Calculated properties

With DFT-PBEsol, we obtain for Ca7Bi3O2 [No. 139] a frequency of the lowest Γ-point optical mode (negative values denote imaginary frequencies) of 43.36 cm-1.
With DFT-PBEsol, we obtain for Na3NbS2Se2 [No. 35] a frequency of the lowest Γ-point optical mode (negative values denote imaginary frequencies) of 32.46 cm-1.
Calculations on MgLi2SiS4 [No. 121] with DFT-PBEsol yield a frequency of the lowest Γ-point optical mode (negative values denote imaginary frequencies) of 110.7 cm-1, a direction-averaged optical dielectric constant of 4.317, a static refractive index n(0) averaged over directions of 2.078 and a birefringence n∥ − n⊥ relative to the optic axis of -0.024.
With MEAM (force field), we obtain for Ti2Ni3 [No. 63] (remark: doubtful: it relaxed to a cell whose proportions differ from the given one's by over 8%) a frequency of the lowest Γ-point optical mode (negative values denote imaginary frequencies) of 104.3 cm-1.
With SevenNet-l3i5 (machine-learned potential), we obtain for Sc4RuCo3 [No. 123] a frequency of the lowest Γ-point optical mode (negative values denote imaginary frequencies) of 54.08 cm-1.
With PET-OMat-S (machine-learned potential), we obtain for WTiTa2O8 [No. 8] a frequency of the lowest Γ-point optical mode (negative values denote imaginary frequencies) of 76.90 cm-1.
Calculations on Co4Pt3 [No. 44] with PET-OMat-S (machine-learned potential) yield a frequency of the lowest Γ-point optical mode (negative values denote imaginary frequencies) of 61.03 cm-1.
Calculations on La3RuSn [No. 221] with vdW-DF-cx yield a frequency of the lowest Γ-point optical mode (negative values denote imaginary frequencies) of 34.26 cm-1.